Simulation summary

compound & space group & theory & result \\
\hline
triclinic Ti6VO12 & #2 & r2SCAN+U & Ti 3d orbital occupancy per atom 2.0; mean energy of the filled titanium 3d states measured from the valence band edge -4.72 eV; V 3d orbital occupancy per atom 3.1; mean energy of the filled vanadium 3d states measured from the valence band edge -3.11 eV; O 2p orbital occupancy per atom 5.0; mean energy of the filled oxygen 2p states measured from the valence band edge -5.24 eV \\
CaVGe3 & P63/mmc & r2SCAN+SOC & m_orb(V) for M ∥ [210] -0.010 μ_B; mL(V) with spins along the c direction -0.008 μ_B \\
triclinic Cu6OF11 & #1 & r²SCAN & avg. Bader charge (Cu) 1.45 e; avg. Bader charge (O) -0.93 e; avg. Bader charge (F) -0.70 e \\
tetragonal YCuBC & #129 & r²SCAN & 400–700 nm absorption cross section per volume of a sphere in water in the small-particle limit 18 μm²/μm³; 700–1350 nm absorption cross section per volume of a sphere in water in the small-particle limit 9.2 μm²/μm³ \\
monoclinic MgMnO2 & #11 & r2SCAN+U & mh* along b 1.9 m_e; hole effective mass mh* at 10° to the [10−1] axis 7.4 m_e; hole effective mass mh* at 10° to the [101] axis 24 m_e \\
monoclinic Cu2Mn2O7 & #15 & HSE & theoretical Eg (direct) 2.52 eV \\
monoclinic K3AgU2S6 & #12 & r2SCAN+rVV10 & Ag 4d partial density of states at the Fermi level per eV per Ag atom 0.003; U 6d partial density of states at the Fermi level per eV per U atom 0.058; U 5f partial density of states at the Fermi level per eV per U atom 0.71; S 3p partial density of states at the Fermi level per eV per S atom 0.030 \\
hexagonal MgZn6Ga6 & #191 & r²SCAN & ωp 7.01 eV; rms Fermi velocity ⟨v_F²⟩^(1/2) 10.4 ×10⁵ m/s; ρ0λ product 11.3 ×10⁻¹⁶ Ω m²; minimum plasma frequency 6.85 eV; ωp,max 7.32 eV; ρλ along the most favorable axis 10.7 ×10⁻¹⁶ Ω m² \\
monoclinic K3U2PuS6 & #12 & HSE & theoretical band gap Eg 0.6 eV \\
tetragonal LaZn2In2 & #139 & r²SCAN & ε″ (interband, 3 eV) 16; ε″ (interband, 5 eV) 5.8 \\
monoclinic Sc4SbAsTe2 & #10 & r²SCAN & reflection dip wavelength λ_dip 480 nm; dip reflectance 32 % \\
hexagonal Co5As2 & #185 & r²SCAN & mean Bader atomic volume of cobalt 10.5 Å³; mean Bader atomic volume of arsenic 14.3 Å³ \\